Calculated properties

Q: What does r²SCAN ΔSCF on r²SCAN+rVV10 geometries give for a surface Mo atom (bonded to 10 Mo, and to O of the adsorbate; 0.1 Å above the adsorbate-free surface's top heavy atom; one of 3 alike) beside reacted RuO4 (split into ORu (on Mo) and 3 × O (on Mo)) on pristine molybdenum (110) substrate (0.89 nm⁻² coverage) (remark: its lab check passed, but had no case like this; other products may be lower)?
A: The Mo 3d5/2 binding energy (referenced to the Fermi level, calibrated to one measured line) is 228.02 eV, the XPS chemical shift of Mo 3d5/2 from the substrate component is 0.12 eV, the initial-state contribution to the Mo 3d5/2 core-level shift relative to the substrate peak is 0.26 eV and the Mo 3d5/2 final-state shift vs. the substrate line is -0.14 eV.